First-principles data

Measurements on BaTiO3 (P4mm) find an electron mass of 6.5 m_e.
Q: What does GLLB-SC give for cubic BaTiO3?
A: The effective mass of electrons is 0.75 m0.